Calculated properties

crystal & space group & case & functional & remark & result \\
\hline
a-InGaO (In:Ga = 1:1) & - & Ga atom (bonded to 5 O at 1.83 to 1.98 Å), defect-free, quenched sample 2 & LAK on r2SCAN geometries & such values missed their lab check; a learned potential made the glass & quadrupole coupling C_Q of ⁷¹Ga 21.1 MHz \\
gas-phase dissociative ionization e⁻ + P(OEt)3 → P(OEt)2 + OEt⁺ (rearranged) + 2 e⁻ & - & - & PBE0-D3(BJ)//ωB97X-D3(BJ) & not checked against measurements & thermochemical threshold energy at 0 K 10.10 eV \\
an isolated pair of neutral Ni and Se atoms & - & lowest electronic state found, classical scattering by the repulsive part of the potential, by centre-of-mass energy & scalar-relativistic CCSD(T) & not checked against measurements; less sure, as one determinant describes the pair poorly & momentum-transfer cross section (at 100 eV) 3.58 Å² \\
the reaction CH3NH* → CH3N* + H* on Ir(111) & - & - & harmonic transition-state theory on rev-vdW-DF2 & this method missed its lab check on barriers & log10 of the forward rate constant in s⁻¹ (200 °C) 5.1; log10 of the forward rate constant in s⁻¹ (300 °C) 6.6; log10 of the forward rate constant in s⁻¹ (400 °C) 7.6; log10 of the backward rate constant in s⁻¹ (300 °C, per site at unit coverages) 1.3 \\
aqueous reaction of water with Si(OH)$_3$-N(SiH$_3$)$_2$ (a model cluster for silicon nitride) that breaks the Si–N bond with the help of H$_2$PO$_4$⁻ & - & 3 further explicit waters, etchant at 1 mol/L, associative path & r2SCAN-D4/SMD//B3LYP-D4 & this method missed its lab check & Gibbs energy of the reactant complex relative to the separated reactants (25 °C) -2.8 kJ/mol; Gibbs energy of the first transition state relative to the separated reactants (Si-O forms, 25 °C) 76.1 kJ/mol; Gibbs energy of the intermediate relative to the separated reactants (adduct, 25 °C) 60.4 kJ/mol; Gibbs energy of the product complex relative to the separated reactants (25 °C) -30.8 kJ/mol \\
Si-terminated (112) slab of tetragonal WSi$_2$ with Ag substituted at one Si site 2.5 Å below the surface & - & - & rev-vdW-DF2 & this method missed its lab check on pure metals & substitution energy (Ag taken from solid Ag, Si returned to solid Si) 2.75 eV; segregation energy (from the like site 4.4 Å deep, negative if this site is favored) -0.11 eV \\
gas-phase ligand exchange Pt(MeCp)(CH3)3 + BCl3 → Pt(MeCp)(CH3)2Cl + BCl2CH3 & - & - & ωB97X-D3(BJ) & - & Pt-C distance (reacting bond in the first reactant) 2.05 Å; Pt-C Mayer bond order (reacting bond in the first reactant) 0.95; Hirshfeld charge on the Pt in the first reactant 0.49 e; B-Cl distance (reacting bond in the second reactant) 1.74 Å; B-Cl Mayer bond order (reacting bond in the second reactant) 1.33; Hirshfeld charge on the B in the second reactant 0.16 e \\
a-InZnO (In:Zn = 2:1) & - & Zn atom (bonded to 4 O; 3.98 Å from the defect) at an O vacancy holding one H (charge +1; as H on metal; the missing O was bonded to 3 In; nearest metals In at 2.0 Å, In at 2.1 Å, In at 2.8 Å, In at 3.3 Å and In at 3.7 Å) & r2SCAN & not checked against measurements; a learned potential made the glass; without the cell's charged background, about 0.2 eV higher per unit of positive charge; with the core hole its sign may differ & initial-state Zn 1s binding-energy shift (relative to its element's mean in the defect-free film) 0.35 eV; initial-state Zn 1s binding-energy shift (relative to the same atom without the defect) 0.23 eV \\
gaseous CFClI2 & - & name: chlorofluorodiiodomethane & PBE0-D3(BJ)//ωB97X-D3(BJ) & not checked against measurements & adiabatic ionization energy (the cation is rearranged) 9.14 eV; vertical electron affinity 1.02 eV; adiabatic electron affinity 1.85 eV; anion vertical detachment energy 2.73 eV \\
gaseous GeMe(NH2)2 & - & name: diamido(methyl)germanium & ωB97M-V without VV10//ωB97X-D3(BJ) & not checked against measurements & mean static electronic polarizability 10.4 Å³ \\
amorphous In-Ga-Zn oxide (In:Ga:Zn = 1:3:2) & - & O atom (bonded to 2 Ga and 2 Zn at 1.87 to 2.08 Å), defect-free, quenched sample 3 & LAK on r2SCAN geometries & such values missed their lab check; a learned potential made the glass; the sign means little, as η is near 1 & quadrupole coupling C_Q of ¹⁷O -2.20 MHz \\
otherwise H-passivated Ge(001)-2×1 surface & - & reaction AsH2C(CH3)3(g) → AsHC(CH3)3* + H* (dissociative adsorption) at the two atoms of one dimer (bare Ge and bare Ge), 2.56 nm² cell & transition-state theory on r2SCAN+rVV10 & this method missed its lab check on barriers & log10 of the rate constant of crossing the barrier in s⁻¹ (from the adsorbed state, 300 °C) 7.9; log10 of the rate constant of crossing the barrier in s⁻¹ (from the adsorbed state, 400 °C) 8.7; log10 of the rate constant of crossing the barrier in s⁻¹ (from the adsorbed state, 500 °C) 9.2 \\
the reaction MoCl5* + SiH3* → MoCl4* + SiH3Cl* on Si-terminated tetragonal MoSi2(112) & - & - & r2SCAN+rVV10//rev-vdW-DF2 & the same calculation in rev-vdW-DF2 missed its lab check; only an estimate, as no saddle converged; further bonds break past the saddle & activation barrier from the separately adsorbed reactants 1.83 eV \\
bare Co(0001) & - & reaction H2 → H* + H* (dissociative adsorption), 0.84 nm² cell & r2SCAN+rVV10 & - & H-H distance at the transition state (a bond that the reaction breaks) 1.16 Å; lower bound on the transition state's imaginary frequency 880 cm-1 \\
GeAsSe & Pnna, No. 52 & N$_{\mathrm{Se}}$ & DD-RSH-CAM & this method missed its lab check on levels & emission width at 300 K (electron capture at charge 0) 0.37 eV \\
wet-etch reaction in which aqueous F⁻ breaks the Si-Si bond of silicon modeled as a SiH$_2$(OH)-SiH$_2$SiH$_3$ cluster & - & 3 further explicit waters, etchant at 1 mol/L, associative path & ωB97M-V/SMD//B3LYP-D4 & this method missed its lab check & Gibbs energy of the product complex relative to the separated reactants (25 °C) -63.8 kJ/mol \\
polar Pca2₁ phase of ZrO$_2$ with 6.25 cat.% Lu and 6.25 cat.% Ta & - & stress-free, one quasi-random Zr28Lu2Ta2O64 cell, uniform polarization reversal with oxygen crossing the cation planes, through Pbcm & HSE06 on r2SCAN+rVV10 geometries & not checked against measurements & switching barrier 161.6 meV per formula unit \\
an adatom of S on free-standing monolayer MoS2 (2H) under 2% biaxial compression & - & - & r2SCAN+rVV10 & - & most stable charge with Fermi level in mid gap 0.00 e \\
monoclinic HfO$_2$ & - & La$_{\mathrm{Hf}}$, charge +1, spin 1, about C1 symmetry, nucleus: O with 2 Hf at 2.04 to 2.22 Å, 1 O at 2.29 Å and 1 La at 2.34 Å, with the most spin, mean of 2 alike & r2SCAN on HSE06 geometries & a lower, rearranged state exists; in a test radical the isotropic part was over 25% off the all-electron value & isotropic ¹⁷O hyperfine coupling a -39.3 MHz; axial ¹⁷O hyperfine coupling b (A∥ = a + 2b) -37.6 MHz \\
OH⁺ + C(OH) + 2e⁻ fragmentation channel of gas-phase C(OH)$_2$ under electron impact & - & - & B2GP-PLYP-D3(BJ)//ωB97X-D3(BJ) & not checked against measurements & thermochemical threshold energy at 0 K 17.50 eV \\
H/Si$_{0.5}$Ge$_{0.5}$(100)-(2×1) with two H per dimer (one on each atom) & - & band of the bend of GeH bonded to Ge and two Si (2 modes per cell) at the reacting site after the step Si-H* + Hf(NMe2)4 → Si-Hf(NMe2)3* + HNMe2, 1.2 nm² cell & PBEsol & not checked against measurements; one random arrangement of the alloy; the product may have lower forms & infrared intensity (per cell, field normal to the surface) 0.6 km/mol \\
CH$_2$CCHCCH$_2$* on NiSi(010) (Ni/Si termination, cell with b < a < c) & - & - & rev-vdW-DF2 & this method missed its lab check & formation energy (against CH4(g) and H2(g)) 4.30 eV \\
(2×1)-reconstructed Si(100) surface with one Si–OH and one Si–H per dimer, all Si–OH on the same side of the row & - & Cl atom (in Cl2MoO2; bonded to Mo; accepting an H bond from O; one of 2 alike) of reacted MoO2Cl2 (inserted into a surface Si-Si bond), coverage 0.85 per nm² & r2SCAN ΔSCF on r2SCAN+rVV10 geometries & not checked against measurements; other products may be lower; less sure, as electrons probably drifted into a level that the hole pulls down & core-level Cl 2p3/2 binding-energy shift (relative to Cl bonded to Mo in gaseous MoO2Cl2) -3.67 eV; final-state (screening) part of the Cl 2p3/2 shift (relative to Cl bonded to Mo in gaseous MoO2Cl2) -2.34 eV \\
fragmentation of a free ZrH molecule into atomic zirconium and the H⁻ anion upon electron capture & - & - & r2SCAN-D4//ωB97X-D3(BJ) & not checked against measurements; a ground state's spin is unsure; an atom's spin-orbit lowering may be too small & thermochemical threshold energy at 0 K 2.21 eV \\
amorphous Si$_2$N$_2$O surface terminated with 1.7 NH$_2$, 3.4 OH and 3.4 NH groups per nm² & - & reaction O-H* + BCl3 → O-BCl2* + HCl, 1.18 nm² cell, gas at 10 Pa & transition-state theory on HSE06-D3(BJ)//r2SCAN+rVV10 & not checked against measurements; its edge-sharing tetrahedra may be unusually reactive; one patch of a glass that a learned potential made; the adsorbed by-product has given its proton to another atom; the slab has a lower form & Arrhenius activation energy of desorption of the gaseous product (250 °C) 0.58 eV; log10 of the rate constant of desorption of the gaseous product in s⁻¹ (250 °C) 10.4 \\
gas-phase reaction Ti(C5Me5)(NMe2)3 → Ti(C5Me5)(NMe2)2 + NMe2 & - & - & ωB97M(2)//PBE0-D3(BJ) & not checked against measurements & bond dissociation enthalpy at 298 K 285.2 kJ/mol \\
CH$_3$NH$_2$* → CH$_3$NH* + H* on Cu(111) & - & - & harmonic transition-state theory on optB88-vdW//rev-vdW-DF2 & the same calculation in rev-vdW-DF2 missed its lab check on barriers & log10 of the forward rate constant in s⁻¹ (200 °C) -2.4; log10 of the forward rate constant in s⁻¹ (300 °C) 0.3; log10 of the forward rate constant in s⁻¹ (400 °C) 2.2; log10 of the backward rate constant in s⁻¹ (300 °C, per site at unit coverages) 5.2; log10 of the reaction probability per collision from the gas (300 °C) -9.1 \\
single Ga atom on Se-deficient freestanding monolayer 1H-MoSe$_2$, one Se atom removed from the top surface & - & - & RPBE on r2SCAN+rVV10 geometries & the same calculation in r2SCAN+rVV10 missed its lab check & binding energy (at its deepest site, against the free atom, positive if bound) 1.66 eV; energy relative to the free atom (at the transition state for passing through) 2.04 eV; energy relative to an adatom on the pristine sheet (at its deepest site) -1.08 eV; energy relative to an adatom on the pristine sheet (at the transition state for passing through) 2.62 eV \\
wurtzite AlN doped with 8.33% B on the cation sites & - & stress-free, one quasi-random Al44B4N48 cell, single domain & r2SCAN+rVV10 & not checked against measurements & piezoelectric constant e33 1.39 C/m²; piezoelectric constant e31 -0.54 C/m²; piezoelectric constant e15 -0.24 C/m²; piezoelectric constant e31,f of a clamped film -0.93 C/m² \\
bare Ru(0001) & - & RuO4 adsorbed on a full inhibitor layer of trimethoxy(propyl)silane (bound by Si(nPr)(OMe)3 → SiC6H15O3* + ½ H2; 1.9 per nm²), 1.57 nm² cell & transition-state theory on optB88-vdW//r2SCAN+rVV10 & not checked against measurements; its electronic state is in doubt; with estimated vibrations & Arrhenius activation energy of molecular desorption (250 °C) 3.23 eV; log10 of the rate constant of molecular desorption in s⁻¹ (150 °C) -20.8; log10 of the rate constant of molecular desorption in s⁻¹ (250 °C) -13.4; log10 of the rate constant of molecular desorption in s⁻¹ (350 °C) -8.4 \\
gas-phase reaction [Pb(OH)2]2 → 2 Pb(OH)2 & - & - & a collision-limit estimate on r2SCAN-D4//PBE0-D3(BJ) & not checked against measurements & log10 of an upper bound on the high-pressure rate constant in s⁻¹ (200 °C) 0.2; log10 of an upper bound on the high-pressure rate constant in s⁻¹ (300 °C) 3.4; log10 of an upper bound on the high-pressure rate constant in s⁻¹ (400 °C) 5.7 \\
hydrogenated amorphous silicon carbonitride (SiCN:H) with 39% H (modelled as Si36N22C28H54) & - & reaction Si-C + H2O → Si-OH + H-C of one molecule with one Si-C bond, mean over 3 typical bonds & PBE0-D3(BJ) on r2SCAN+rVV10 geometries & barely checked against measurements; the glass is a bond-switching model; probably about 0.2 eV too low, to judge by coupled cluster on molecules & transition-state energy (relative to the free gas and the empty glass) 2.39 eV; activation barrier (from the molecule's lowest state beside the bond) 2.72 eV \\